crystal	system	theory	remark	result
interstitial O near SiO₂-covered polar faces of GaN	0.8 Å into the amorphous SiO2 from interface 1, the Ga face, (0001), of GaN against SiO2, bonded to 2 Ga + 1 Si at charge +1, bonded to 1 Ga + 1 Si at charge -2	HISS	one site in one model; the defect moves or rebonds away from this site; the same calculation in HSE06 missed its lab check	Et − Ev (+1/0), GaN 0.79 eV; Et − Ev (0/-2), GaN 2.59 eV
Ge on Ga's site with added H near the interface of Si3N4 on the polar faces of GaN	3.2 Å into the GaN from its (0001) gallium-face interface with Si₃N₄ (interface 1)	r²SCAN	one site in one model; the passivant doesn't stay bonded at the defect; the same calculation in HSE06 missed its lab check	Et − Ev (+2/0), GaN 1.92 eV
near-interfacial oxygen vacancy in the Al₂SiO₅/GaN(0001) system	4.0 Å into amorphous Al₂SiO₅ from interface 1 (Ga face, (0001), of GaN against Al₂SiO₅), site bonded to 2 Al + 1 Si	r²SCAN	one site in one model; a nearby site is lower; a lower state of another sort isn't counted; includes a wider rearrangement of the stack; a lower structure may be missing; the same calculation in HSE06 missed its lab check	Et − Ev (+2/0), GaN 2.16 eV